Computed values

When CoIrSi2 (space group Pmc2_1, No. 26) is calculated with PET-OMat-S (machine-learned potential), the lowest zone-centre optic mode frequency (negative when imaginary) is 112.3 cm^-1.

We ran GGA-PBEsol on CaCuOS (space group Pmmm) (at 20 GPa) and found that its mean density of states in a window of roughly ±0.2 eV centred on EF is 0.238 states/eV per atom and its mean carrier speed at the Fermi energy is 6.381 10⁵ m/s.

We ran GGA-PBEsol on ordered NiGe0.5Si0.5 (space group P2_1/m, No. 11) (uniaxially strained by +2.4% along [100]) and found that its longest Ge–X distance (X = first-shell neighbor) is 2.788 Å and its average Poisson strain is -0.872 %.

We ran PET-OMAD-S (machine-learned potential) on SnAu3Pd (space group P3m1, No. 156) (under biaxial strain of -0.75% in the (0001) plane) and found that its volume is 19.0 Å^3/atom.

We ran GGA-PBEsol on Mo2TiTa (space group Cmm2, No. 35) and found that its ΔEf is -0.04 eV per atom.

When In2GaAlO6 (space group P-6m2) (+2.4% uniaxial strain along [0001], other dimensions held) is calculated with HSE06@PBE, the theoretical VBM–CBM gap is 3.25 eV.

When CuCo5 (space group P-62m, No. 189) (uniaxially strained by +1.2% along [1-100]) is calculated with vdW-DF2, the net magnetic moment μ is 1.33 Bohr magnetons per atom.

When Nb2CS MAX phase (space group P6_3/mmc, No. 194) is calculated with GGA-PBEsol, the ΔEf is -0.96 eV per atom.

We ran GW (G0W0 from PBE) on AlBiScLaO6 (space group R3, No. 146) and found that its theoretical minimum direct band gap is 3.761 eV.

We ran GGA-PBEsol on brookite titanium dioxide (space group Pbca, No. 61) (under biaxial strain of -0.8% in the (010) plane) and found that its orientationally averaged effective hole mass (harmonic average) is 1.397 m_0, its strain energy per atom is 1.254 meV per atom and its average of the two in-plane principal stresses (tension taken as positive) is -2.144 GPa. Measurements on unstrained TiO2 (anatase, I41/amd) find a hole mass of 0.8 m_e (298 K).

We ran r²SCAN on Cu2Ag (space group P-3m1, No. 164) and found that its mean density of states in a window of roughly ±0.2 eV centred on EF is 0.275 states/eV per atom and its mean carrier speed at the Fermi energy is 11.88 10⁵ m/s.

When AlIn2ScO6 (space group R3, No. 146) is calculated with SevenNet-0 (machine-learned potential), the ΔEf is -2.40 eV per atom.